First-principles data

transition-state theory on HSE06-D3(BJ)//r²SCAN+rVV10 run on H/Ge(001)-(2×1), H-covered everywhere but the reaction site, reaction Ge2H6(g) → GeH3* + GeH3* (dissociative adsorption; GeH3 goes to the Ge atom and GeH3 to the Sn atom) at neighbouring atoms of two dimers in one row (bare Ge and bare Sn), surface supercell of 2.56 nm² (remark: r2SCAN+rVV10 missed its lab check on barriers; a lower path may exist) finished: log rate (base 10, s⁻¹ per free site) with the gas at 1 Torr as the initial state, at 300 °C = -0.6, log rate (base 10, s⁻¹ per free site) with the gas at 1 Torr as the initial state, at 400 °C = -0.4, log rate (base 10, s⁻¹ per free site) with the gas at 1 Torr as the initial state, at 500 °C = -0.1, lg(k/s⁻¹), adsorbed state → TS, at 300 °C = 4.6, lg(k/s⁻¹), adsorbed state → TS, at 400 °C = 5.7, lg(k/s⁻¹), adsorbed state → TS, at 500 °C = 6.5
optB88-vdW//rev-vdW-DF2 run on reaction Ru(CH2CHCH2)2(cod)* → Ru(CH2CHCH2)(cod)* + CH2CHCH2* on Ru(0001) precovered with 7.5 CO per nm², 1.59 nm² cell, cod: 1,5-cyclooctadiene (remark: the same calculation in rev-vdW-DF2 missed its lab check on clean surfaces' barriers; the barrier may be too high, as the path starts above the reactants' lowest state; the saddle has no imaginary mode on a rigid slab; a lower path may have been missed; any barrier to entering the layer is left out; the saddle is mainly another motion than the bond's breaking) finished: energy of the activated complex relative to the reactant in the gas phase = -1.00 eV
rev-vdW-DF2 run on elementary step Al(C2H5)F* + * → AlF* + C2H5* on Al-terminated NiAl(100) (remark: this method missed its lab check) finished: transition-state energy relative to the adsorbed reactant = 0.45 eV
r²SCAN+rVV10 run on bare rutile GeO2(110) slab, etch step *GeCl2 + HCl(g) → *GeCl2-Cl + H (on 1 O) (HCl splitting its H-Cl bond; once the site has reacted with 2 HCl), in-plane cell area of 1.07 nm² (remark: not checked against measurements; other bonds change too; sensitive to the slab's thickness) finished: Ea,rev = 1.39 eV
RPBE on r²SCAN geometries run on W (tungsten) (Pm-3n), Fe on a lattice site, energetically preferred site among the inequivalent ones finished: atomic magnetic moment of iron = 1.79 μB
harmonic transition-state theory on optB88-vdW//rev-vdW-DF2 run on transfer of one hydrogen atom from SiH2I2* to the surface, leaving SiHI2*, on Co/Si-terminated CoSi(100) at an initial coverage of 20.5 Co* per nm², A = 1.17 nm² (remark: the same calculation in rev-vdW-DF2 missed its lab check on clean surfaces' barriers; the saddle is mainly another motion than the bond's breaking; further bonds break past the saddle) finished: log10 of the probability of reaction per surface impingement from the gas at 300 °C = 0.0
HISS run on near-interface As vacancy at Al2O3 on cation-terminated In0.5Ga0.5As(001), 2.0 Å into the In0.5Ga0.5As from interface 1, the upper cation-terminated (001) face of In0.5Ga0.5As against Al2O3, at a site bonded to 2 Ga + 2 In, Fermi level at the VBM of In0.5Ga0.5As, against grey As (remark: one site in one model; includes a wider rearrangement of the stack; not checked against measurements) finished: E_f (q = +1) = 0.96 eV, E_f (q = 0) = 1.87 eV, E_f (q = -1) = 2.62 eV, E_f (q = -2) = 4.87 eV
HSE06 on r²SCAN+rVV10 geometries run on Ba-substituted Pbca Hf0.5Zr0.5O2 (antipolar orthorhombic), Ba/(all cations) = 6.25%, compensating O vacancy site fraction = 3.12%, Hf15Zr15Ba2O62 SQS supercell, one configuration, matched to the polar phase's (001) plane at +2% biaxial strain, own lowest-energy orientation (remark: not checked against measurements) finished: computed Eg (counting any defect levels) = 5.46 eV
ωB97X-D3(BJ) run on gaseous ZrPh(OMe)3⁺, doublet, rearranged, cation of: trimethoxo(phenyl)zirconium finished: energy of zero-point vibrations = 5.865 eV
PBEsol ΔSCF on r²SCAN+rVV10 geometries run on bare monoclinic-phase HfO2 (-111) substrate, C atom (in C4H10Ga; bonded to 2 H, C and Ga; one of 2 alike) of the adsorbed product of the step GaEt3 → GaEt2* + Et*, coverage 0.76 × 10¹⁴ cm⁻² (remark: not checked against measurements; the product may have lower forms) finished: carbon 1s core-level binding energy shift relative to C with 2 H, C and Ga neighbours in gaseous triethylgallium = -0.49 eV
DD-r²SCAN + one-dimensional multiphonon theory with HSE06 coupling run on β-gallium oxide (C2/m), substitutional Na impurity at the Ga site, Ga site in a shell of 6 O, mean radius 2.00 Å, charge states +1 and 0 with net moments of 1 μB and 0 μB respectively (remark: the host also self-traps holes; from an extrapolated curve; near or past the s-wave limit, so it only shows fast capture; such values missed their lab check badly, and real capture can be far faster) finished: σp(T = 300 K) for direct multiphonon capture of a hole at a defect of charge 0 = 8.2e-15 cm²
binary-encounter-Bethe (BEB) theory on G0W0 levels//ωB97X-D3(BJ) run on gaseous SnH(NMe2), name: (dimethylamido)hydridotin (remark: not checked against measurements) finished: electron-impact ionization rate constant (Maxwellian EEDF, Te = 2 eV) = 8.1e-16 m³/s, electron-impact ionization rate constant (Maxwellian EEDF, Te = 3 eV) = 5e-15 m³/s, electron-impact ionization rate constant (Maxwellian EEDF, Te = 5 eV) = 2.6e-14 m³/s, electron-impact ionization rate constant (Maxwellian EEDF, Te = 10 eV) = 1.1e-13 m³/s
ωB97X-D3(BJ) run on gaseous SbH2(NiPr2)⁺, doublet, cation of: (diisopropylamido)dihydridoantimony (remark: the ion is at best metastable) finished: q_Hirshfeld(Sb) = 0.46 e, Hirshfeld charge per terminal H on the central Sb atom = -0.01 e, Hirshfeld charge on the diisopropylamide ligand = 0.57 e, Hirshfeld spin on Sb = 0.05, Hirshfeld Nα − Nβ for each terminal H on the central Sb = 0.03, Hirshfeld spin population on the diisopropylamido ligand = 0.91
DFT-PBEsol run on polar orthorhombic ZrO2 (space group Pca2_1) with 3.12% of the cations replaced by V and 1.56% of the anions replaced by N, zero stress, single Zr31VO63N SQS, lowest-energy unconstrained switching path found, 32 f.u. reversed (remark: not checked against measurements) finished: ferroelectric switching barrier = 30.0 meV per formula unit
optB88-vdW//rev-vdW-DF2 run on reaction 3 MoBr4(g) + 5 SiH3CH3(g) → Mo3Si(s) + 4 SiHBr3(g) + 11/2 H2(g) + 5 CH3(g) (remark: this method missed its lab check, putting depositions too far uphill) finished: electronic reaction energy ΔEr = 3.70 eV, reaction free energy ΔG(T = 200 °C, pi = 1 bar for each gas) = -0.44 eV, reaction free energy ΔG(T = 300 °C, pi = 1 bar for each gas) = -1.16 eV, reaction free energy ΔG(T = 400 °C, pi = 1 bar for each gas) = -1.89 eV
r²SCAN+rVV10 with HSE06 band edges run on Mg1 Se2 Zn1 (P-4m2), As interstitial, chemically ordered alloy, growth conditions giving the lowest formation energy, Δμ(As) = 0 eV with respect to elemental As (remark: a lower state may be missing; the guest may have taken a host atom's site; not checked against measurements) finished: formation energy in the +2 charge state with the Fermi level at the valence band maximum = 0.79 eV